Computed values

Formula; Symmetry; System; Theory; V/N [Å^3/atom]
Hf4Co7Ge6; Im-3m; +1.2% biaxial strain in the (110) plane; DFT (PBEsol); 13.9